## shorted FeCAP made of (001)-oriented Pca21 ZrO2 and W(110) electrodes, 8 cation planes thick, bcc W strained to fit the film, abrupt single-domain model, polarization counted from cubic fluorite, with 1/2 O removed and 1/2 N added for each outermost cation at its top interface, polarized away from the top interface
r²SCAN+rVV10 results
remark: not checked against measurements; includes any change in the interface's reconstruction
energy change from the stoichiometric interface (relative to O2 and N2 at 0 K, uncorrected): 1.97 eV per O replaced

## MFM capacitor at 0 V (ferroelectric: Pca21 Hf0.5Zr0.5O2 (111), both electrodes: Pt (111)), 6 cation planes thick, ordered alloy, fcc Pt strained to fit the film, abrupt single-domain model, polarization counted from cubic fluorite, with 1/2 O removed and 1/2 N added for each outermost cation at its top interface, polarized toward the top interface
PBEsol on r²SCAN+rVV10 geometries results
remark: not checked against measurements; an electrode reconstructed; an energy is sensitive to the k-mesh; an electrode reconstructed in the reference capacitor; includes any change in the interface's reconstruction
energy change from the stoichiometric interface (relative to O2 and N2 at 0 K, uncorrected): 3.19 eV per O replaced

## shorted MFM stack of RuAl(110)/o-Hf0.5Zr0.5O2(001) (Pca21)/RuAl(110), 8 cation planes thick, ordered alloy, CsCl-type RuAl strained to fit the film, abrupt single-domain model, polarization counted from cubic fluorite, with 1/2 O removed and 1/2 F added for each outermost cation at its top interface, polarized toward the top interface
r²SCAN+rVV10 results
remark: not checked against measurements; includes any change in the interface's reconstruction
energy change from the stoichiometric interface (relative to O2 and F2 at 0 K, uncorrected): -0.26 eV per O replaced

## a shorted capacitor of polar (Pca21) ZrO2 (001) between Mo(110) electrodes, 8 cation planes thick, bcc Mo strained to fit the film, abrupt single-domain model, polarization counted from cubic fluorite, with 1/2 O removed and 1/2 N added for each outermost cation at its top interface, polarized away from the top interface
RPBE on r²SCAN+rVV10 geometries results
remark: not checked against measurements; includes any change in the interface's reconstruction
energy change from the stoichiometric interface (relative to O2 and N2 at 0 K, uncorrected): 2.08 eV per O replaced